Computed values

Compound	Case	Method	Remark	Result
chlorinated m-HfO2(-111) (2.3 terminal Cl/nm², 6.9 bridging Cl/nm²)	RuO4 adsorbed, in-plane cell area 1.31 nm²	transition-state theory on HSE06-D3(BJ)//r2SCAN+rVV10	not checked against measurements; includes the strain of a crowded layer	Arrhenius activation energy of molecular desorption (250 °C) 0.35 eV; log10 of the rate constant of molecular desorption in s⁻¹ (150 °C) 10.8; log10 of the rate constant of molecular desorption in s⁻¹ (250 °C) 11.6; log10 of the rate constant of molecular desorption in s⁻¹ (350 °C) 12.2; log10 of the rate constant of molecular desorption in s⁻¹ (450 °C) 12.5
clean (0001) facet of Ru	reaction [C4H7O]* + HfCp2Me2 → Me* + [C4H7O]Hf(C5H5)2Me* (HfCp2Me2 = bis(cyclopentadienyl)dimethylhafnium) at a full inhibitor layer of butanal (bound by butanal → C4H7O* + ½ H2; 3.8 per nm²), surface cell area 1.57 nm², p = 10 Pa	transition-state theory on rev-vdW-DF2//r2SCAN+rVV10	not checked against measurements; the product can fall back, so it assumes a further step that takes 1 s; with estimated vibrations	log10 of the net rate per site in s⁻¹, ignoring competing reactions (150 °C) -6.4; log10 of the net rate per site in s⁻¹, ignoring competing reactions (250 °C) -7.3; log10 of the net rate per site in s⁻¹, ignoring competing reactions (350 °C) -8.4